When a single gas-phase pair of neutral N and Zn atoms (lowest electronic state found, relative to the separate atoms) is calculated with scalar-relativistic Hartree-Fock (remark: not checked against measurements), the interaction energy (0.9 Å apart) is 50.65 eV, the interaction energy (1 Å apart) is 32.80 eV, the interaction energy (1.1 Å apart) is 21.74 eV, the interaction energy (1.2 Å apart) is 14.16 eV, the interaction energy (1.3 Å apart) is 9.115 eV and the interaction energy (1.4 Å apart) is 5.919 eV.
We ran harmonic transition-state theory on RPBE//rev-vdW-DF2 on SiCl2F2(ads) → SiClF2(ads) + Cl(ads) on Si-terminated NbSi2(10-12) (remark: the reactant is unbound in this method, so this means little) and found that its log10 of the forward rate constant in s⁻¹ (200 °C) is 5.0, its log10 of the forward rate constant in s⁻¹ (300 °C) is 6.3 and its log10 of the forward rate constant in s⁻¹ (400 °C) is 7.1.
When O adsorbed on clean Cu(111), coverage 4.6 nm⁻² (0.66 nm² cell) is calculated with r²SCAN+rVV10 (remark: from a provisional projection), the mean ICOHP of the intact back bonds to Cu before the modification (surface Cu bonded to 1 O of the added atoms) is -0.86 eV and the mean ICOHP of the intact back bonds to Cu after the modification (surface Cu bonded to 1 O of the added atoms) is -0.74 eV.
We ran CCSD(T)//ωB97X-D3(BJ) on the gas-phase dissociative ionization e⁻ + AuMe2 → AuMe + CH3⁺ + 2 e⁻ (remark: not checked against measurements) and found that its thermochemical threshold energy at 0 K is 10.79 eV.
When a vacancy–nitrogen defect pair (V(Al)–N(O)) in alpha-Al2O3 (space group No. 167) (charge +4, C1 symmetry, local vibrational mode: the highest of 3, mainly a stretch of O-N) is calculated with PBEsol at r²SCAN's lattice (remark: its lab check passed, but had no case like this), the harmonic wavenumber is 1555 cm-1.
We ran HSE06 on t-phase HfO2 (space group P42/nmc) with 25 cation% Sn (stress-free, one quasi-random Hf24Sn8O64 cell) (remark: not checked against measurements; the tetragonal cell is distorted, and is tetragonal only on average) and found that its mean optical permittivity is 4.31.
We ran r²SCAN + spin-orbit coupling on MoAs2 (space group C2/m) (r2SCAN structure, axes b < c < a) and found that its product ρλ of resistivity and mean free path (constant mean free path, from the conductivity's mean over directions) is 27.3 ×10⁻¹⁶ Ω m².
When the reaction Ta(CH3)* + H* → Ta* + CH4* on Si-terminated TaSi2(10-12) is calculated with rev-vdW-DF2 (remark: this method puts whole depositions too far uphill), the reaction energy (each species adsorbed separately) is 0.64 eV.
We ran PBE0-D3(BJ)//ωB97X-D3(BJ) on the process e⁻ + SnF3(NH2) → SnF3⁻ + NH2 (DEA, gas phase) (remark: not checked against measurements) and found that its thermochemical threshold energy at 0 K is -1.04 eV.
When gaseous GeCl4 (name: germanium tetrachloride) is calculated with ωB97M-V without VV10//ωB97X-D3(BJ) (remark: not checked against measurements), the mean static electronic polarizability is 12.5 Å³.
We ran LAK on r²SCAN geometries on an O atom (bonded to 2 In, 1 Ga and 1 Zn at 1.92 to 2.56 Å) in amorphous In-Ga-Zn oxide (In:Ga:Zn = 2:1:1) (defect-free, quenched sample 1) (remark: such values missed their lab check; a learned potential made the glass) and found that its quadrupole coupling C_Q of ¹⁷O is 3.44 MHz.
When the step running along the [011] direction on the (100) facet of Rh (space group No. 225) (unreconstructed, one layer high) is calculated with RPBE on rescaled PBEsol geometries (remark: not checked against measurements; fitted to a few narrow terraces), the step-step repulsion coefficient A (in an energy per length of A/w² for terraces of width w) is 119 meV Å.
We ran PBE0-D3(BJ) on r²SCAN+rVV10 geometries on the reaction Si-O + HBr → Si-Br + H-O of one molecule with one Si-O bond in organosilicate glass (SiCOH) with CH2 as a quarter of its bridges (modelled as Si32C16O48H32) (at one 1.62 Å bond picked for a low product, with the attacked Si bonded to 4 O, and the leaving O to 2 Si at an angle of 131° to the bond) (remark: the glass is a bond-switching model; the highest of 2 saddles) and found that its theoretical gap of the cell at Γ (at the transition state) is 5.89 eV.
When wurtzite-structure Al0.75Sc0.25N with 8.33% of its cation sites occupied by La (stress-free, one quasi-random Al32Sc12La4N48 cell, uniform polarization reversal through the layered hexagonal structure) is calculated with LDA (remark: not checked against measurements), the switching barrier is 136.4 meV per formula unit, the energy of the reversed state relative to the start, with the dopants left in place is 22.8 meV per formula unit and the spontaneous polarization (half the charge switched along c) is 110.4 μC/cm².
When CH3C(CH2)NC(CH3)NCCH3_ad → CH3CNC(CH3)NC(CH2)CH2_ad + H_ad on δ-Ni2Si (100) (Ni-terminated, axes b < a < c) is calculated with r²SCAN+rVV10//rev-vdW-DF2 (remark: not checked against measurements), the reaction energy (each species adsorbed separately) is 0.35 eV.
When a surface O atom (bonded to 3 Ru, and to Hf of the adsorbate; 0.2 Å above the adsorbate-free surface's top heavy atom) beside intact adsorbed HfCl4 on Ru(0001) with a quarter monolayer of atomic oxygen adsorbed at hcp hollows in a (2×2) arrangement (coverage 0.99 per nm²) is calculated with PBEsol ΔSCF on r²SCAN+rVV10 geometries (remark: its lab check passed, but had no case like this), the core-level O 1s binding energy (from the Fermi level, calibrated to one measured line) is 531.06 eV.